Simulation summary

Calculations on rhombohedral VFe$_2$Ni intermetallic (R-3m, rhombohedral) with DFT (r2SCAN) (remark: doubtful) yield a calculated energy gap of 0.00 eV.
With DFT-PBEsol, we obtain for rhombohedral Ta$_3$Cr$_2$ intermetallic (R-3m, rhombohedral) a density of states within about 0.2 eV of the Fermi energy of 0.845 states/eV per atom, a shear modulus (VRH average) of 67.13 GPa, a modulus of elasticity (Hill average) of 183.3 GPa, a c$_{11}$ of 301.6 GPa, a c$_{12}$ of 192.9 GPa and a c$_{13}$ of 193.1 GPa.
With r2SCAN-L, we obtain for tetragonal ordered PdIn$_{0.5}$Al$_{0.5}$ (P4/mmm, tetragonal) a density of states within about 0.2 eV of the Fermi energy of 0.326 states/eV per atom and an average Fermi velocity of 8.638 10⁵ m/s.
Calculations on rhombohedral As2 Ga6 In1 P5 (R3m, rhombohedral) (uniaxial [11-20] strain of -2.25%) with hybrid DFT (HSE06) yield a V/N of 21.6 Å³ per atom.